Computed values

| Crystal | Symmetry | Method | Result |
|---|---|---|---|
| OSeSr2 | P4/nmm | r2SCAN+rVV10 | mean Bader basin volume (Sr) 18.8 Å³; mean Bader basin volume (O) 15.9 Å³; mean Bader basin volume (Se) 44.3 Å³ |
| CrPdAl2 | P4/mmm | DFT (r2SCAN) | mean Bader basin volume (Cr) 15.5 Å³; mean Bader basin volume (Pd) 22.5 Å³; mean Bader basin volume (Al) 9.7 Å³ |
| RhZn2Al | I4/mmm | DFT (r2SCAN) | mean Bader basin volume (Rh) 21.0 Å³; mean Bader basin volume (Zn) 13.0 Å³; mean Bader basin volume (Al) 7.2 Å³ |
| Ba3Bi5 | Fdd2 | r2SCAN+rVV10 | mean Bader basin volume (Ba) 30.6 Å³; mean Bader basin volume (Bi) 43.5 Å³ |
| SbSc2Se | P-6m2 | DFT (r2SCAN) | mean Bader basin volume (Sc) 12.1 Å³; mean Bader basin volume (Sb) 37.5 Å³; mean Bader basin volume (Se) 32.0 Å³ |
| face-centered cubic zirconium | - | DFT (r2SCAN) | mean Bader basin volume (Zr) 23.2 Å³ |
| C16H16N4 | P-1 | r2SCAN+rVV10 | mean Bader basin volume (C) 8.5 Å³; mean Bader basin volume (H) 6.4 Å³; mean Bader basin volume (N) 20.1 Å³ |
| Ir3Zn | C2/m | DFT (r2SCAN) | mean Bader basin volume (Ir) 15.4 Å³; mean Bader basin volume (Zn) 9.9 Å³ |
| K3PaSc2Te6 | C2/m | r2SCAN+rVV10 | mean Bader basin volume (K) 22.0 Å³; mean Bader basin volume (Sc) 12.5 Å³; mean Bader basin volume (Pa) 23.9 Å³; mean Bader basin volume (Te) 47.5 Å³ |
| P2Se6TlY | P21 | r2SCAN+rVV10 | mean Bader basin volume (Tl) 29.6 Å³; mean Bader basin volume (Y) 15.6 Å³; mean Bader basin volume (P) 14.7 Å³; mean Bader basin volume (Se) 30.8 Å³ |
| Tl3BO3 | P63/m | DFT (r2SCAN) | mean Bader basin volume (Tl) 30.0 Å³; mean Bader basin volume (B) 1.8 Å³; mean Bader basin volume (O) 15.0 Å³ |
| ordered Cs0.5Rb0.5SrAs | P4mm | r2SCAN+rVV10 | mean Bader basin volume (Cs) 44.5 Å³; mean Bader basin volume (Rb) 35.0 Å³; mean Bader basin volume (Sr) 22.3 Å³; mean Bader basin volume (As) 56.5 Å³ |